First-principles data

formula & space group & system & method & bulk resistivity at room temperature [uOhm cm] \\
\hline
ScLaS₂ & No. 166 & - & DFT (r2SCAN) & 22 \\
AgPd₆Pt & No. 225 & fixed PtPd₆Cu cell & DFT (PBEsol) & 8 \\
AlAg₂Sr₂ & No. 71 & - & DFT (r2SCAN) & 29 \\
InTi₂N & No. 160 & - & DFT (PBEsol) & 33 \\